Crystal  Symmetry  Method  Remark  Result
gas-phase dissociative ionization e⁻ + BMeCl2 → BCl2⁺ + CH3 + 2 e⁻  -  PBE0-D3(BJ)//ωB97X-D3(BJ)  not checked against measurements  thermochemical threshold at 0 K 11.85 eV
Pt7Zn12  Pbam  r2SCAN+rVV10//rev-vdW-DF2  not checked against measurements  heat of formation -0.53 eV/atom